Calculated properties

## CaBi2TiO6 (No. 146)
MS1 results
hole effective mass (harmonic mean over directions): 2.263 mₑ

## AuSeO3 (No. 2)
rVV10 results
remark: doubtful
hole effective mass (harmonic mean over directions): 0.925 mₑ

## Pb4GeSe2Te3 (No. 160)
DFT (r2SCAN) results
remark: doubtful
hole effective mass (harmonic mean over directions): 0.149 mₑ

## Fr2AuScBr2Cl4 (I4/mmm)
TASK results
hole effective mass (harmonic mean over directions): 1.004 mₑ

## Cs3Ag2I (No. 123)
DFT-PBEsol results
hole effective mass (harmonic mean over directions): 0.233 mₑ

## Al3Ga5P3As4Sb (Pm)
DFT-PBEsol results
hole effective mass (harmonic mean over directions): 0.200 mₑ
G_Hill: 42.22 GPa
Hill Young's modulus E_H: 106.0 GPa
ω_max(Γ) of the simulation cell: 437.9 cm⁻¹
energy of mixing ΔE_mix (reference states: Ga8P3As4Sb and Al8P3As4Sb, both in space group Pm): 8.487 meV atom⁻¹
Poisson's ratio (Hill): 0.255

## Ca4PoTe3 (No. 221)
DFT (LDA) results
hole effective mass (harmonic mean over directions): 0.257 mₑ
G_Hill: 28.35 GPa
Hill Young's modulus E_H: 69.81 GPa
ω_max(Γ) of the simulation cell: 183.5 cm⁻¹
energy of mixing ΔE_mix (reference states: CaPo and CaTe, both in space group Fm-3m): 4.563 meV atom⁻¹
Poisson's ratio (Hill): 0.231

## Ag2ZnGeSe2S2 (No. 5)
DFT (r2SCAN) results
hole effective mass (harmonic mean over directions): 0.327 mₑ
ω_max(Γ) of the simulation cell: 358.7 cm⁻¹
energy of mixing ΔE_mix (reference states: Ag2ZnGeS4 and Ag2ZnGeSe4, both in space group I-42m): 0.514 meV atom⁻¹

## Sn2Ge2Se2STe (Pm)
DFT (LDA) results
hole effective mass (harmonic mean over directions): 0.310 mₑ

## LiPbBr3 (No. 11)
GAM results
hole effective mass (harmonic mean over directions): 2.129 mₑ

## AlBNAs (No. 160)
DFT (r2SCAN) results
hole effective mass (harmonic mean over directions): 0.297 mₑ

## Cs4KClI4 (No. 71)
DFT (r2SCAN) results
remark: doubtful
hole effective mass (harmonic mean over directions): 2.046 mₑ

## Al5P2Sb3 (No. 44)
DFT (r2SCAN) results
hole effective mass (harmonic mean over directions): 0.323 mₑ

## Sc2In2AlN5 (R-3m)
DFT (r2SCAN) results
hole effective mass (harmonic mean over directions): 0.653 mₑ

## CaLa2ZrO6 (No. 146)
DFT (r2SCAN) results
remark: doubtful
hole effective mass (harmonic mean over directions): 2.412 mₑ

## GaAl3As3Sb (No. 8)
r2SCAN+rVV10 results
hole effective mass (harmonic mean over directions): 0.212 mₑ

## Rb3Al2GaBi3H3 (R3)
r2SCAN+D3(BJ) results
hole effective mass (harmonic mean over directions): 0.099 mₑ

## MgPbHg2S4 (No. 121)
GLLB-SC results
hole effective mass (harmonic mean over directions): 0.881 mₑ

## MgCdZn5O7 (No. 160)
DFT-PBEsol results
hole effective mass (harmonic mean over directions): 0.512 mₑ

## CaSc2O4 (No. 227)
v2-sregTM results
hole effective mass (harmonic mean over directions): 1.580 mₑ

## Au2GeSiS4 (No. 42)
DFT-PBEsol results
hole effective mass (harmonic mean over directions): 0.487 mₑ

## Cs2Ag2ZnHgSe4 (No. 21)
rev-vdW-DF2 results
remark: doubtful: the gap is so narrow that the bands may be inverted
hole effective mass (harmonic mean over directions): 0.321 mₑ

## Rb3BiF6 (No. 146)
DFT-PBEsol results
remark: doubtful
hole effective mass (harmonic mean over directions): 3.587 mₑ

## In5Ga2Sb7 (I-4m2)
hybrid DFT (HSE06) results
remark: doubtful: the gap is so narrow that the bands may be inverted
hole effective mass (harmonic mean over directions): 0.049 mₑ